Computed values

| Crystal | Symmetry | System | Functional | Remark | Result |
|---|---|---|---|---|---|
| Al$_{4}$CdZnO$_{8}$ | #216 | neutral oxygen-site vacancy (next to 3 Al and 1 Cd), 28-atom simulation cell | GGA-PBE | - | mean radial shift ⟨Δr⟩ of the defect's first neighbours (negative if inward) -0.109 angstrom; maximum host-atom displacement 0.622 angstrom |
| RuAs$_{4}$ | #14 | (010)-oriented surface, thickness t = 10.2 Å | r²SCAN | - | EA 4.72 eV |
| Hf2ZrSe4STe | - | sheet | GGA-PBE | - | calculated VBM–CBM gap 0.15 eV |
| BiNbPb$_{4}$Sc$_{2}$O$_{12}$ | #25 | - | r²SCAN | - | average distance d$_{avg}$ from Bi to the 4 nearest atoms 2.050 angstrom |
| In2Ga3AlN6 | P3m1 | Zn substituting for In (site 2 of 2), 1 in 8 | GGA-PBEsol | - | calculated widest band gap in the vicinity of the Fermi level 0.599 eV; calculated E$_{gap}$ (HOMO-LUMO) 0.000 eV |
| Ce1 Ge2 Ni2 | #139 | (100) surface, d_slab = 6.1 Å | GGA-PBEsol | - | WF 3.87 eV |
| Ga$_{2}$NAs | #156 | (11-20)-oriented surface, thickness t = 3.6 Å | r²SCAN | - | calculated E$_{g}$^dir 2.372 eV |
| GeSi$_{4}$C$_{4}$Sn | #8 | - | GGA-PBE | doubtful | average DOS within approximately ±0.4 eV of the Fermi level 0.105 states/eV per atom |
| RbCsSBr$_{3}$I$_{3}$ | #160 | - | PET-MAD-S 1.6 (machine-learned potential) | - | polycrystalline shear modulus in the Voigt-Reuss-Hill approximation 5.76 GPa; polycrystalline Young's modulus (Hill) 14.69 GPa; C$_{11}$ 20.47 GPa; C$_{12}$ 6.48 GPa; C$_{13}$ 5.54 GPa; C$_{33}$ 22.42 GPa |
| zinc tin antimonide | - | film with its surfaces parallel to the (001) planes, approx. thickness 14 Å, P instead of the outermost Sb | GGA-PBEsol | - | average DOS within approximately ±0.2 eV of the Fermi level 0.349 states/eV per atom |
| chalcopyrite lithium thioindate | - | antimony substitutional on sulfur, 6.25% Sb substitution | revPBE | - | cell spin magnetic moment 1 Bohr magnetons; maximum local spin moment 0.682 Bohr magnetons |
| SnTiS$_{3}$Se | #156 | neutral tin-on-titanium antisite defect, pure-element reservoirs, 24-atom supercell | PBE+D3(BJ) | - | formation enthalpy 2.87 eV |